| Compound | Case | Method | Lowest optical phonon at the zone centre (negative if imaginary) [cm⁻¹] |
|---|---|---|---|
| orthorhombic RuB<sub>2</sub> | +2.4% biaxial strain in the (001) plane, other dimensions held | PBEsol | 128.8 |